Calculated properties

Compound  System  Method  Remark  Average length of the stretching bonds [Å]
α-cristobalite SiO2(101) with 4.9 single silanols per nm²  band of the O-H stretch of hydrogen-bonded OH bonded to Si (the lower in wavenumber of 2 such; one mode per cell) at the reacting site after the step O-H* + SiMe3(NC4H8) → O-SiMe2(NC4H8)* + CH4, 1.6 nm² cell  rev-vdW-DF2  the product may have lower forms  1.057